DFT results

With r²SCAN, we obtain for Ta3W2Mo (space group Cmmm) a permittivity at 633 nm (ε1) of -3.1 and a permittivity at 633 nm (ε2) of 15. Calculations on K2BaPb3O8 (space group R3m) with r²SCAN yield a nearest neighbours (Pb–O) of 2.16 Å, a nearest neighbours (Ba–O) of 2.48 Å and a nearest neighbours (K–O) of 2.51 Å. With r²SCAN+U, we obtain for Bi2Cr3O8 (space group P63mc) an electrons per atom (filled shells, Bi 6s) of 1.6, a band centre from the Fermi level (filled shells, Bi 6s) of -9.04 eV, an electrons per atom (filled shells, Bi 6p) of 1.4, a band centre from the Fermi level (filled shells, Bi 6p) of -4.29 eV, an electrons per atom (filled shells, Cr 3d) of 4.0 and a band centre from the Fermi level (filled shells, Cr 3d) of -2.69 eV. Calculations on Mg2Bi (space group P4/nmm) with r²SCAN+rVV10 yield a volume of 25.4 Å³ per atom. With r²SCAN+rVV10, we obtain for ordered BiSb0.5As1.5 (space group Pmmn) a colour CIELAB (L*) of 96, a colour CIELAB (a*) of 0.00, a colour CIELAB (b*) of 0.00 and a colour CIELAB (C*) of 0.00. Calculations on Ag2SnSe3 (space group Fdd2) with r²SCAN+rVV10 yield an elastic constant (C11) of 47.4 GPa, an elastic constant (C12) of 30.3 GPa, an elastic constant (C13) of 37.1 GPa, an elastic constant (C22) of 65.3 GPa, an elastic constant (C23) of 36.8 GPa and an elastic constant (C33) of 43.3 GPa. Calculations on Pt4SiB (space group C2/m) with r²SCAN yield a formation energy of -0.50 eV per atom. Calculations on Ti6CuBi2 (space group P-62m) with r²SCAN with spin–orbit coupling yield an orbital moments (spins along [210], Cu) of 0.004 μB and an orbital moments (spins along b, Cu) of 0.004 μB.